* bilayer of GaSe-type GaInS2 (S-In-Ga-S from the bottom) on SnSe2 in AbC BaaB stacking, sites lettered from the bottom, anions in capitals, strained to a common lattice: DFT-LDA (remark: not checked against measurements) energy relative to AbC AccA stacking 9.11 meV per unit cell, interlayer separation measured between the facing planes of atoms 2.906 Å, out-of-plane potential difference (top minus bottom, in vacuum) 266.3 mV, frequency of the shearing vibration between rigid layers 14.8 1/cm, rigid-layer breathing mode frequency 26.7 1/cm